First-principles data

compound & symmetry & case & functional & remark & result \\
\hline
Lu$_2$Ti$_2$O$_7$ & C2/m, monoclinic & +1.5% [001] uniaxial strain & r2SCAN meta-GGA & without LO-TO splitting & ω$_{max}$(Γ) 852 cm-1 \\
Pd$_2$Cu$_2$InSn & I4mm, tetragonal & +0.8% (110) biaxial strain & r2SCAN meta-GGA & - & (110) out-of-plane strain -0.683 % \\
GeS & P3m1, trigonal & -1% (0001) biaxial strain & r2SCAN+rVV10 & without LO-TO splitting & ω$_{max}$(Γ) 384 cm-1 \\
VAu$_5$ & Amm2, orthorhombic & - & DFT (PBEsol) & - & volume per atom 16 Å^3/atom \\
MgAl$_2$Se$_4$ & R$\bar{3}$m, rhombohedral & - & rev-vdW-DF2 & - & E − E(P$\bar{4}$2m) 7.22 meV atom⁻¹ \\
Ag$_3$TaSe$_4$ & P$\bar{4}$3m, cubic & - & SCAN & doubtful: it includes the strain energy of another functional's geometry & enthalpy of formation -0.4 eV atom⁻¹ \\
Rb$_2$H$_2$Te & C2/c, monoclinic & - & r2SCAN+D3(BJ)-ATM & without LO-TO splitting & ω$_{max}$(Γ) 4278 cm-1 \\
ordered YSc$_{0.5}$In$_{0.5}$N$_2$ & P4/mmm, tetragonal & +1.5% (001) biaxial strain & r2SCAN+D3(BJ) & - & volume per atom 14 Å^3/atom \\
AuCrSe$_2$ & R3m, rhombohedral & - & PET-OMat-S (machine-learned potential) & - & volume per atom 21 Å^3/atom \\
Ca$_3$Cd$_2$P$_4$ & C2/m, monoclinic & - & DFT (PBEsol) & - & enthalpy of formation -0.8 eV atom⁻¹ \\
ordered Hg$_{0.8}$Cd$_{0.2}$Se$_{0.4}$Te$_{0.6}$ & Imm2, orthorhombic & - & r2SCAN meta-GGA & - & volume per atom 33 Å^3/atom \\
SrBi2O4 & C2/m & - & HSE06 hybrid DFT & - & theoretical smallest direct gap 2.888 eV \\
HfZrCl4 & Pm & - & RPA@r2SCAN & - & enthalpy of mixing ΔH$_{mix}$ from the R3m end members ZrCl$_2$ and HfCl$_2$ 2.250 meV atom⁻¹ \\
BaAu2O2 & I41/amd & - & r2SCAN meta-GGA & - & enthalpy of formation -1.3 eV atom⁻¹ \\
LaAuSO$_2$ & P2$_1$, monoclinic & -3.6% (001) biaxial strain & GW (G0W0 from PBE) & - & theoretical smallest direct gap 2.870 eV \\
TiSi & Cmcm, orthorhombic & - & SOGGA & - & volume per atom 14 Å^3/atom \\
Pt2AuZn3 & P4/mmm & at 3 GPa & r2SCAN+D3(BJ)-ATM & - & mean density of states in a window of roughly ±0.2 eV centred on E$_F$ 0.245 states/eV per atom \\
TiIrRhGa & F$\bar{4}$3m, cubic & - & DFT (PBEsol) & without LO-TO splitting & ω$_{max}$(Γ) 232 cm-1 \\
Y$_6$AlSn & P4/mmm, tetragonal & constrained to the Sc$_6$AlSn lattice & r2SCAN meta-GGA & - & average nearest-neighbor distance 3.138 Å; mean distance between the yttrium site and the 12 closest atoms 3.160 Å \\
PdPtSn2S8 & P-1 & +2.4% biaxial strain in the (100) plane & rVV10 & - & theoretical smallest direct gap 0.810 eV \\
ordered CsSbSe$_{0.5}$Te$_{1.5}$ & P1, triclinic & - & DFT (PBEsol) & - & frequency of the lowest Γ-point optical mode (negative values denote imaginary frequencies) 21.52 cm-1; average electronic part of the relative permittivity 7.146; directionally averaged long-wavelength refractive index 2.673 \\
NaS$_2$F$_2$ & C2/m, monoclinic & - & r2SCAN+rVV10 & - & mean density of states in a window of roughly ±0.2 eV centred on E$_F$ 0.075 states/eV per atom \\
ordered Cd$_{0.2}$Zn$_{0.8}$Se$_{0.2}$Te$_{0.8}$ & R3m, rhombohedral & - & r2SCAN meta-GGA & without LO-TO splitting & ω$_{max}$(Γ) 220 cm-1 \\
rocksalt ScN & Fm$\bar{3}$m, cubic & +3% (110) biaxial strain & r2SCAN meta-GGA & - & ΔE vs. the undeformed cell 30.18 meV atom⁻¹; mean in-plane normal stress in the tension-positive convention 13.52 GPa \\
Rb$_2$K$_3$NaO$_2$Te & Pmm2, orthorhombic & - & DFT (PBEsol) & - & Debye temperature derived from elastic moduli 185.5 K \\
In$_7$P$_5$As$_2$ & R3m, rhombohedral & - & DFT (PBEsol) & - & volume per atom 26 Å^3/atom \\
NbPt & P4/nmm, tetragonal & - & PET-OMAD-S (machine-learned potential) & without LO-TO splitting & ω$_{max}$(Γ) 245 cm-1 \\
ordered AlP$_{0.125}$As$_{0.625}$Sb$_{0.25}$ & R3m, rhombohedral & - & HSE12+SOC & - & theoretical energy band gap 1.1 eV \\
AgTlTe & P$\bar{6}$m2, hexagonal & - & PET-OMat-S (machine-learned potential) & - & Debye temperature derived from elastic moduli 118.6 K \\
ordered Cd$_{0.5}$Hg$_{0.25}$Zn$_{0.25}$S & Pmm2, orthorhombic & - & DFT (PBEsol) & - & frequency of the lowest Γ-point optical mode (negative values denote imaginary frequencies) 31.02 cm-1 \\
Ag2ZnSiTe4 & I-42m & - & HSE06 hybrid DFT & - & enthalpy of formation -0.3 eV atom⁻¹ \\
Ba4As2ClBr & P2/m & - & r2SCAN+rVV10+SOC & - & enthalpy of formation -2.0 eV atom⁻¹ \\